DFT results

Q: What does r2SCAN molecular dynamics give for one impact of a neutral 25 eV F atom on pristine TiN(100) (incident along the normal, aimed at a point 0.1 Å from the highest Ti atom, on a line that passes 0.10 Å from Ti 0.2 Å below the top and 0.10 Å from N 2.2 Å below the top, slab at 0 K, at the moment of the greatest force on the projectile) (remark: one trajectory, not a mean)?
A: The force acting on the projectile is 114.1 eV/Å, the distance from the impinging particle to its closest titanium neighbor is 1.10 Å, the projectile depth below the topmost host atom (negative if above) is -0.90 Å and the E_kin,proj is 1.84 eV.

Q: What does r2SCAN molecular dynamics give for one impact of a neutral 25 eV Ar atom on hydroxylated monoclinic HfO2(-111), with 2.3 terminal OH and 2.3 bridging OH per nm², after adding 6.1 HF per nm² (incident along the normal, aimed at a point 0.1 Å from the highest Hf atom, on a line that passes 1.56 Å from H 0.9 Å above the top and 1.62 Å from H 0.8 Å above the top, slab at 0 K, at the moment of the greatest force on the projectile) (remark: one trajectory, not a mean)?
A: The force acting on the projectile is 26.7 eV/Å, the distance from the impinging particle to its closest fluorine neighbor is 1.59 Å and the projectile depth below the topmost host atom (negative if above) is -1.19 Å.

Q: What does r2SCAN molecular dynamics give for one impact of a neutral 25 eV Ar atom on rearranged form of bare β-Si3N4(0001) (incident along the normal, aimed at a point 0.1 Å from the middle of the widest gap between the top atoms, on a line that passes 0.24 Å from N 1.7 Å below the top and 1.54 Å from Si 1.9 Å below the top, slab at 0 K, at the moment of the greatest force on the projectile) (remark: one trajectory, not a mean)?
A: The force acting on the projectile is 24.2 eV/Å, the distance from the impinging particle to its closest nitrogen neighbor is 1.75 Å, the projectile depth below the topmost host atom (negative if above) is 0.38 Å and the E_kin,proj is 9.44 eV.

Q: What does r2SCAN molecular dynamics give for one impact of a neutral 35 eV Ar atom on reconstructed a-Al2O3 surface with F (normal incidence, aimed 0.1 Å from the highest Al atom, on a line passing 0.84 Å from an F 1.3 Å above the top and 0.10 Å from an Al at the top, slab at 0 K, at the moment of greatest force on the projectile) (remark: one trajectory, not a mean; a learned potential made the glass)?
A: The force acting on the projectile is 27.9 eV/Å, the distance from the impinging particle to its closest fluorine neighbor is 1.56 Å, the projectile depth below the topmost host atom (negative if above) is -2.31 Å and the E_kin,proj is 21.30 eV.

Task: estimate the r2SCAN molecular dynamics result for one impact of a neutral 15 eV Ar atom on slab of Si0.5Ge0.5(100)-(2×1) with one Cl at each end of every surface dimer (θi = 0°, b = 0.53 Å from Cl at +2.0 Å and 1.22 Å from Ge at 0 Å relative to the top, T_slab = 0 K, at max force on the projectile) (remark: one trajectory, not a mean).
Answer: force acting on the projectile 21.0 eV/Å, distance from the impinging particle to its closest chlorine neighbor 1.77 Å, projectile depth below the topmost host atom (negative if above) -3.50 Å and E_kin,proj 5.08 eV

Q: What does r2SCAN molecular dynamics give for one impact of a neutral 35 eV Ar atom on surface obtained by adding 10.2 Cl atoms per nm² to pristine Si(100) with tilted dimers in p(2×2) order (normal incidence, b = 1.55 Å and 1.81 Å to Cl atoms at 0.7 Å and 1.9 Å below the top respectively, Ts = 0 K, taken at maximum projectile force) (remark: one trajectory, not a mean)?
A: The force acting on the projectile is 19.2 eV/Å, the distance from the impinging particle to its closest chlorine neighbor is 1.84 Å, the projectile depth below the topmost host atom (negative if above) is 1.38 Å and the E_kin,proj is 17.75 eV.

Q: What does r2SCAN molecular dynamics give for one impact of a neutral 15 eV Ar atom on pristine GaN(10-10) (incident along the normal, aimed at a point 0.1 Å from the middle of the widest gap between the top atoms, on a line that passes 1.64 Å from N at the top and 1.73 Å from Ga 0.3 Å below the top, slab at 0 K, at the moment of the greatest force on the projectile) (remark: one trajectory, not a mean)?
A: The force acting on the projectile is 15.9 eV/Å, the distance from the impinging particle to its closest gallium neighbor is 1.80 Å, the projectile depth below the topmost host atom (negative if above) is -0.34 Å and the E_kin,proj is 2.98 eV.

Q: What does r2SCAN molecular dynamics give for one impact of a neutral 35 eV Ar atom on pristine tungsten (110) surface (perpendicular incidence, impact site 0.1 Å from the centre of the largest hollow among the top atoms, path missing one top W by 1.57 Å and another top W by 1.73 Å, slab temperature 0 K, at the time of peak projectile force) (remark: one trajectory, not a mean)?
A: The force acting on the projectile is 25.4 eV/Å, the distance from the impinging particle to its closest tungsten neighbor is 1.78 Å, the projectile depth below the topmost host atom (negative if above) is -0.74 Å and the E_kin,proj is 18.23 eV.

Task: estimate the r2SCAN molecular dynamics result for one impact of a neutral 25 eV F atom on bare Ru(0001) (incident along the normal, on a line that passes 0.77 Å from Ru at the top and 1.30 Å from Ru 2.0 Å below the top, slab at 0 K, at the moment of the greatest force on the projectile) (remark: one trajectory, not a mean).
Answer: force acting on the projectile 81.9 eV/Å, distance from the impinging particle to its closest ruthenium neighbor 1.27 Å, projectile depth below the topmost host atom (negative if above) -0.91 Å and E_kin,proj 9.46 eV

Q: What does r2SCAN molecular dynamics give for one impact of a neutral 25 eV Xe atom on reconstructed a-SiO2 surface with F (perpendicular impact, aimed 0.56 Å laterally from a F atom 1.4 Å beneath the top and 0.92 Å from a Si atom 2.3 Å beneath the top, 0 K slab, at the instant of greatest force on the projectile) (remark: one trajectory, not a mean; a learned potential made the glass)?
A: The force acting on the projectile is 12.3 eV/Å and the distance from the impinging particle to its closest fluorine neighbor is 2.05 Å.